Calculated properties

| formula | symmetry | case | method | remark | result |
|---|---|---|---|---|---|
| Mn2Ni3RuGa2 | R3m | - | r2SCAN | - | largest atomic moment 3.68 μB; magnetisation 1.15 T; size of the spin polarisation at Fermi level 18 %; lead of parallel spins over the best other order 25 meV per magnetic atom |
| Ba2BN2H3 | P3m1 | - | r2SCAN | - | volume 18.8 Å³ per atom |
| Tl2NiMnO6 | Fm-3m | - | PBE | - | density 9.18 g/cm³; energy above competing phases 319 meV/atom; cohesive energy 3.87 eV/atom; states at Fermi level 0.29 per eV per atom |
| KOsP2O8 | C2/m | - | HSE06 | - | calculated band gap 2.43 eV |
| GaAgTl2F6 | R3 | - | HSE06 | - | calculated band gap 4.38 eV |
| post-perovskite PtCaO3 | - | - | HSE06 | - | energy of formation -1.62 eV per atom |
| TiZrAs | Pnma | - | r2SCAN | - | density 6.68 g/cm³; energy above competing phases -81 meV/atom; cohesive energy 5.51 eV/atom; states at Fermi level 0.59 per eV per atom |
| Cr2ThO4 | I41/a | - | HSE06 | - | calculated least direct gap 3.33 eV; density 7.68 g/cm³; energy above competing phases 69 meV/atom |
| Zr3Pt | I-42m | - | r2SCAN | - | net moment 0.00 μB per atom |
| RhCo4Fe3B2 | P4/mbm | - | PBE | - | volume 10.7 Å³ per atom |
| SnNH | P213 | - | HSE06 | - | calculated band gap 2.29 eV |
| CdLaPO | P4/nmm | - | r2SCAN | - | volume 19.9 Å³ per atom |
| Ru2NpSi | Fm-3m | - | r2SCAN | - | largest atomic moment 3.05 μB; magnetisation 0.55 T; size of the spin polarisation at Fermi level 68 %; lead of parallel spins over the best other order 126 meV per magnetic atom |
| K2Yb2Sb2F | I4/mmm | - | r2SCAN | - | largest atomic moment 0.33 μB; magnetisation 0.00 T; size of the spin polarisation at Fermi level 0.0 %; lead of parallel spins over the best other order -0.9 meV per magnetic atom |
| AlZrPt2 | P6_3/mmc | - | PBE | - | density 12.10 g/cm³; energy above competing phases -68 meV/atom; cohesive energy 6.31 eV/atom; states at Fermi level 0.63 per eV per atom |
| NbAuTl2O4 | Amm2 | - | r2SCAN | - | density 9.57 g/cm³; energy above competing phases 43 meV/atom; cohesive energy 4.77 eV/atom |
| V2OBr2 | I4/mmm | - | r2SCAN+U | - | calculated least direct gap 1.66 eV |
| Al2Hf | Fd-3m | - | r2SCAN | - | shear modulus 107 GPa; Young's modulus 250 GPa |
| ReTiSr2O6 | P4/mcc | - | r2SCAN+U | - | largest atomic moment 1.13 μB; magnetisation 0.00 T; size of the spin polarisation at Fermi level 0.0 %; lead of parallel spins over the best other order -293.3 meV per magnetic atom |
| InVBr3 | R-3c | - | r2SCAN+U+rVV10 | - | net moment 0.00 μB per atom |
| Co3Al3Cr2O12 | R3 | - | r2SCAN+U | - | volume 8.8 Å³ per atom |
| MnReO2Cl4 | I4/m | - | r2SCAN+rVV10 | - | largest atomic moment 3.78 μB; magnetisation 0.00 T; lead of parallel spins over the best other order -31.9 meV per magnetic atom |
| UTaN2 | Pnma | - | r2SCAN | - | volume 12.7 Å³ per atom |
| CrFe4CuO8 | C2/m | - | r2SCAN+U | - | volume 10.5 Å³ per atom |
| Ni3Y2 | Cmce | - | r2SCAN | - | density 6.79 g/cm³; cohesive energy 4.80 eV/atom; states at Fermi level 0.64 per eV per atom |
| MgRh3 | I4/mmm | - | r2SCAN | - | volume 14.2 Å³ per atom |
| InOHF2 | Cc | - | r2SCAN+rVV10 | - | volume 11.1 Å³ per atom |
| MoFeI5 | Cmme | - | r2SCAN | the magnetic order is undecided | largest atomic moment 3.47 μB; magnetisation 0.00 T; lead of parallel spins over the best other order -85 meV per magnetic atom |
| Cd2Ba3O3S2 | R3m | anion: S | r2SCAN | - | energy of hydrolysis to H2S -0.05 eV per H₂O |
| NbLaSr2O6 | R3 | - | r2SCANh | - | energy of formation -3.29 eV per atom |
| Cd2Na2O3 | C2 | - | r2SCAN | - | net moment 0.00 μB per atom |
| Os2Hf Laves phase | - | - | r2SCAN | - | energy of formation -0.43 eV per atom |